Simulation summary

Within r2SCAN+rVV10, rhombohedral Ti2O3 (0001)/cubic GaSb (111)A (remark: this method failed a lab check: work of separation) is found to have a work of separation of 1.31 J/m².
Within r2SCAN+rVV10, bcc Cs (110)/tetragonal CuAlSe2 (101) (remark: this method failed a lab check: work of separation) is found to have a work of separation of 1.06 J/m².
B2 TiTc (110)/cubic K2SiF6 (110) was studied in r2SCAN+rVV10 (remark: this method failed a lab check: work of separation), where its work of separation equals 0.47 J/m².
Within r2SCAN+rVV10, Pnma GeS(100) on R-3m GeSb2Te4(0001) is found to have a work of separation of 0.34 J/m², a shortest distance across of 3.61 Å and an interface dipole of 0.01 eV.
tetragonal BaMoO4 (001)/cubic SrMnO3 (100) was studied in r2SCAN+rVV10, where its work of separation equals 1.41 J/m², its shortest distance across equals 2.01 Å and its interface dipole equals -1.07 eV.
Within r2SCAN+rVV10, Pb(001) on Si2N2O(110) (sinoite structure) (remark: this method failed its lab check) is found to have a work of separation of 0.81 J/m², a work of adhesion (at most twice the metal's surface energy) of 0.81 J/m² and a contact angle of 42 degrees.
Within r2SCAN+rVV10, cubic GaP (110)/cubic Si (110), fit 2 is found to have a work of separation of 2.05 J/m², a shortest distance across of 2.29 Å and an interface dipole of -0.19 eV.
Within r2SCAN+rVV10, orthorhombic PtO2 (110)/orthorhombic Ca2SnO4 (101) is found to have a work of separation of 1.44 J/m², a shortest distance across of 1.98 Å and an interface dipole of 1.80 eV.
Cr (110) on MoB2 (01−12) was studied in r2SCAN+rVV10 (remark: this method failed its lab check), where its work of separation equals 3.90 J/m², its work of adhesion (at most twice the metal's surface energy) equals 3.90 J/m² and its contact angle equals 76 degrees.
Within r2SCAN+rVV10, Au (001) on BP (110) (remark: this method failed its lab check) is found to have a work of separation of 1.86 J/m², a work of adhesion (at most twice the metal's surface energy) of 1.86 J/m² and a contact angle of 70 degrees.
Within r2SCAN+rVV10, orthorhombic Ba2ZnBi2 (011)/InSe (0001) [P-6m2] is found to have a work of separation of 0.32 J/m², a shortest distance across of 2.46 Å and an interface dipole of -0.80 eV.
P63/mmc RhTe(10-10) on Fm-3m PbSe(100) was studied in r2SCAN+rVV10 (remark: this method failed a lab check: work of separation), where its work of separation equals 0.38 J/m².
Pm-3n Nb3Au(111) on P63/mmc MoTe2(0001) was studied in r2SCAN+rVV10 (remark: this method failed a lab check: work of separation), where its work of separation equals 1.36 J/m².
Within r2SCAN+rVV10, pyrochlore La2Zr2O7 (110)/antifluorite Mg2Si (110) is found to have a work of separation of 0.83 J/m², a shortest distance across of 1.95 Å and an interface dipole of -1.17 eV.
Within r2SCAN+rVV10, hexagonal TaB2 (10-11)/cubic TmAu (110) is found to have a work of separation of 2.68 J/m², a shortest distance across of 2.34 Å and a contact potential of 0.88 eV.
Within r2SCAN+rVV10, Cmcm BaPd(010) on R-3m RbLaSe2(10-14) (remark: this method failed a lab check: work of separation) is found to have a work of separation of 0.72 J/m².
Within r2SCAN+rVV10, Cr (110) on BeAl2O4 (101) (remark: this method failed a lab check: a work of adhesion's change between two substrates) is found to have a work of separation of 1.75 J/m², a work of adhesion (at most twice the metal's surface energy) of 1.75 J/m² and a contact angle of 116 degrees.
tetragonal Ni3P (110)/fcc Cu (111) was studied in r2SCAN+rVV10, where its work of separation equals 3.01 J/m², its shortest distance across equals 2.40 Å and its contact potential equals -0.07 eV.
Within r2SCAN+rVV10, Pm-3m LaCd(110) on P63/mmc InGaO3(11-20) (remark: this method failed a lab check: work of separation) is found to have a work of separation of 2.50 J/m².
Within r2SCAN+rVV10, tetragonal ZrAl3 (001)/orthorhombic Pd7Se4 (010) is found to have a work of separation of 3.21 J/m², a shortest distance across of 2.39 Å and a contact potential of -0.89 eV.
Fd-3m MgSc2S4(100) on P41212 TeO2(100) was studied in r2SCAN+rVV10, where its work of separation equals 1.18 J/m², its shortest distance across equals 1.96 Å and its interface dipole equals 1.58 eV.
P-3m1 Ta2C(01-11) on Pm-3m Mg3NF3(100) was studied in r2SCAN+rVV10 (remark: this method failed a lab check: work of separation), where its work of separation equals 1.44 J/m².
monoclinic TaTe2 (20-1)/orthorhombic LaInO3 (110) was studied in r2SCAN+rVV10 (remark: this method failed a lab check: work of separation), where its work of separation equals 0.44 J/m².
Within r2SCAN+rVV10, tetragonal CoPt (001)/stannite Cu2CdSnTe4 (001) (remark: this method failed a lab check: work of separation) is found to have a work of separation of 1.99 J/m².
Within r2SCAN+rVV10, orthorhombic Y3TaO7 (100)/orthorhombic Y3GaO6 (110) is found to have a work of separation of 1.86 J/m², a shortest distance across of 2.25 Å and an interface dipole of 0.11 eV.
Within r2SCAN+rVV10, tetragonal AgAlSe2 (103)/tetragonal CuGaTe2 (103) is found to have a work of separation of 1.34 J/m², a shortest distance across of 2.45 Å and an interface dipole of 0.66 eV.
Within r2SCAN+rVV10, hexagonal WB2 (0001)/wolframite InNbO4 (110) (remark: this method failed a lab check: work of separation) is found to have a work of separation of 2.57 J/m².
orthorhombic RuAs2 (010)/orthorhombic MgB4 (001) was studied in r2SCAN+rVV10, where its work of separation equals 2.16 J/m², its shortest distance across equals 2.08 Å and its interface dipole equals 0.74 eV.
defect chalcopyrite ZnAl2Se4 (100)/palmierite-type Ba3P2O8 (01-15) was studied in r2SCAN+rVV10, where its work of separation equals 0.28 J/m², its shortest distance across equals 3.09 Å and its interface dipole equals -0.36 eV.
Within r2SCAN+rVV10, Fe (110) on GaN (10−10) (remark: this method failed its lab check) is found to have a work of separation of 2.68 J/m², a work of adhesion (at most twice the metal's surface energy) of 2.68 J/m² and a contact angle of 93 degrees.
F-43m InSb(110) on I-42d ZnGeP2(110) was studied in r2SCAN+rVV10, where its work of separation equals 0.77 J/m², its shortest distance across equals 2.49 Å and its interface dipole equals -0.61 eV.
Within r2SCAN+rVV10, Na (110) on N-ended tungsten carbide-structured TaN (10−12) is found to have a work of separation of 1.55 J/m², a work of adhesion (at most twice the metal's surface energy) of 0.53 J/m², a contact angle of 0 degrees and a spacing of 1.24 Å.